With rev-vdW-DF2//r2SCAN+rVV10, we obtain for MoCl5 adsorbed at aminated monoclinic HfO2(001) (bridging NH2: 3.8 nm⁻², bridging OH: 3.8 nm⁻²) (molecularly adsorbed at 0.95 per nm²) (remark: not checked against measurements; partly dissociated, with a bond stretched by over 18%; the surface is metastable, as it has a lower form) an adsorption energy E_ads (negative = exothermic) of -1.55 eV. Calculations on CH2CHCH2-precovered Mo(321) (2.7 CH2CHCH2 per nm²) with adsorbed HCOOH (lateral cell area: 1.11 nm²) with r2SCAN+rVV10//rev-vdW-DF2 (remark: the same calculation in rev-vdW-DF2 missed its lab check on clean surfaces) yield an E_ads (negative if bound) of -1.88 eV and a change in adsorption energy relative to the clean surface (positive = weaker binding) of 0.17 eV.